Computed values

## 2H-molybdenum ditelluride, Y(Mo)
r²SCAN+rVV10 with HSE06 band edges results
remark: a charge may not be stable; less sure for a partly filled d or f shell; this method missed its lab check
charge-state transition level (2−/3−) referenced to the VBM: 1.07 eV
charge-state transition level (2−/3−) under the CBM: 0.11 eV

## orthorhombic germanium selenide, C(Se)
DFT-HSE06 results
remark: may be too deep; a charge may not be stable
charge-state transition level (1−/2−) referenced to the VBM: 0.32 eV
charge-state transition level (1−/2−) under the CBM: 1.04 eV

## polar orthorhombic hafnium oxide [No. 29], Si(Hf)–Hᵢ center, lowest formation energy configuration for each q
DD-r²SCAN results
remark: not checked against measurements
charge-state transition level (1+/1−) referenced to the VBM: 4.06 eV
pressure coefficient of ε(+1/-1) − E_V: 29 meV/GPa
∂(E_CBM − ε(+1/-1))/∂P: -17 meV/GPa

## HfZrO4 [Pc], Al on Zr's site next to N on O's site, an ordered alloy, in its lowest form at each charge
DD-r²SCAN results
remark: not checked against measurements
charge-state transition level (1+/1−) referenced to the VBM: 2.69 eV
pressure coefficient of ε(+1/-1) − E_V: -7 meV/GPa
∂(E_CBM − ε(+1/-1))/∂P: 20 meV/GPa

## 3C-silicon carbide [No. 216], Wᵢ
DFT-HSE06 results
remark: a lower state may be missing; spin-orbit coupling matters here, and is left out; less sure for a partly filled d or f shell; this method missed its lab check
charge-state transition level (3+/2+) referenced to the VBM: 0.67 eV
charge-state transition level (3+/2+) under the CBM: 1.56 eV
charge-state transition level (2+/1+) referenced to the VBM: 1.06 eV
charge-state transition level (2+/1+) under the CBM: 1.17 eV
charge-state transition level (1+/0) referenced to the VBM: 1.83 eV
donor ionization energy (1+/0): 0.39 eV

## hexagonal La2O3 [P-3m1], Al on La's site next to interstitial O, in its lowest form at each charge
DD-r²SCAN results
remark: the pair may not be bound; not checked against measurements
charge-state transition level (1+/0) referenced to the VBM: 1.46 eV
pressure coefficient of ε(+1/0) − E_V: -37 meV/GPa
∂(E_CBM − ε(+1/0))/∂P: 40 meV/GPa

## rutile germanium dioxide, Cᵢ
DFT-HSE06 results
remark: a lower state may be missing; the host's gap may be too narrow; this method missed its lab check
charge-state transition level (4+/2+) referenced to the VBM: 1.91 eV
charge-state transition level (4+/2+) under the CBM: 1.90 eV
charge-state transition level (2+/0) referenced to the VBM: 3.42 eV
charge-state transition level (2+/0) under the CBM: 0.39 eV

## wurtzite GaN [P63mc], interstitial Cr
DFT-HSE06 results
remark: a lower state may be missing; less sure for a partly filled d or f shell; the host's gap may be too narrow; this method missed its lab check
charge-state transition level (3+/2+) referenced to the VBM: 1.37 eV
charge-state transition level (3+/2+) under the CBM: 1.85 eV
charge-state transition level (2+/1+) referenced to the VBM: 2.43 eV
charge-state transition level (2+/1+) under the CBM: 0.79 eV
charge-state transition level (1+/0) referenced to the VBM: 3.03 eV
donor ionization energy (1+/0): 0.19 eV

## α-quartz SiO2 [P3221], As on Si's site
DFT-HSE06 results
remark: the host's gap may be too narrow; this method missed its lab check
charge-state transition level (1+/1−) referenced to the VBM: 4.37 eV
charge-state transition level (1+/1−) under the CBM: 3.46 eV

## B-niobium pentoxide [No. 15], Alᵢ
DFT-HSE06 results
remark: a lower state may be missing; the host's gap is unsure; this method missed its lab check
charge-state transition level (3+/2+) referenced to the VBM: 3.62 eV
charge-state transition level (3+/2+) under the CBM: 0.55 eV

## free-standing single layer of 1T-HfS₂ with one adsorbed sulfur atom
DFT-HSE06 results
remark: one charge is never the lowest in HSE06 (negative U); such values missed their lab check
acceptor ionization energy (0/1−): 2.69 eV
charge-state transition level (0/1−) under the CBM: -0.51 eV
CTL (0/-1) w.r.t. vacuum: -4.37 eV

## cuprite (cuprous oxide), Cd(Cu)
G₀W₀@r²SCAN + r²SCAN relaxation energies results
remark: spin-orbit coupling matters here, and is left out; not converged with the cell's size; not checked against measurements
charge-state transition level (1+/0) referenced to the VBM: 0.96 eV

## alpha-silicon nitride, Fe(Si), 6c site, 4-fold coordinated by nitrogen, average site–N distance 1.74 Å
r²SCAN with HSE06 band edges results
remark: less sure for a partly filled d or f shell; the host's gap may be too narrow; this method missed its lab check
charge-state transition level (1+/0) referenced to the VBM: 0.73 eV
donor ionization energy (1+/0): 5.40 eV
acceptor ionization energy (0/1−): 1.68 eV
charge-state transition level (0/1−) under the CBM: 4.45 eV
charge-state transition level (1−/2−) referenced to the VBM: 4.33 eV
charge-state transition level (1−/2−) under the CBM: 1.80 eV

## 2H-molybdenum diselenide, P(Mo)
r²SCAN+rVV10 with HSE06 band edges results
remark: a less sure level; this method missed its lab check
acceptor ionization energy (0/1−): 0.51 eV
charge-state transition level (0/1−) under the CBM: 0.88 eV

## zinc-blende SiGe [F-43m], Pd on Si's site, an ordered alloy, net spin 1 μB at charge +1 and 0 μB at charge 0
DFT-r2SCAN results
remark: the same atoms are lower as another defect; the spin is unsure; this method missed its lab check
charge-state transition level (1+/0) referenced to the VBM: 0.15 eV
donor ionization energy (1+/0): 0.63 eV

## β-gallium oxide, Re(Ga), lowest formation energy configuration for each q
DD-r²SCAN results
remark: not checked against measurements
charge-state transition level (2+/1+) referenced to the VBM: 2.25 eV
pressure coefficient of ε(+2/+1) − E_V: 3 meV/GPa
∂(E_CBM − ε(+2/+1))/∂P: 42 meV/GPa